We ran PBEsol on HSE06 geometries on Bi at the La position in A-type La2O3 (charge +1, spin 1/2, about C3v symmetry, nucleus: La with 7 O at 2.35 to 2.74 Å, 3.58 Å from the atom with the most spin, mean of 3 alike) (remark: this charge is never the stable one; the isotropic part lacks core polarization) and found that its isotropic ¹³⁹La hyperfine coupling a is -3.64 MHz and its axial ¹³⁹La hyperfine coupling b (A∥ = a + 2b) is 0.05 MHz.